Simulation summary

Te0.7Ag0.21Sb0.09 glass | r2SCAN+rVV10 (remark: a learned potential made the glass) | density ρ: 6.539 g/cm^3 | Young's modulus E: 29.2 GPa | CN_avg: 3.65 | average bond distance: 2.883 Å | formation energy per atom: 0.0367 eV per atom
glassy Fe0.69Y0.16Si0.15 | r²SCAN (remark: a learned potential made the glass) | density ρ: 6.331 g/cm^3 | CN_avg: 12.1 | average bond distance: 2.738 Å | formation energy per atom: -0.0628 eV per atom
La0.55Zr0.45O1.72 glass | r2SCAN with HSE06's shift (remark: a learned potential made the glass) | computed Tauc-plot optical bandgap: 5.17 eV | RI at 633 nm: 2.112
Si0.5B0.39Mg0.11O1.7 glass | r2SCAN with HSE06's shift (remark: a learned potential made the glass) | computed Tauc-plot optical bandgap: 7.54 eV | RI at 633 nm: 1.472